Computed values

SrPbNb2O6 in P4/mmm (+2% biaxial strain in the (001) plane) was studied in SevenNet-l3i5 (machine-learned potential), where its cell volume per atom equals 14.2 Å3/atom.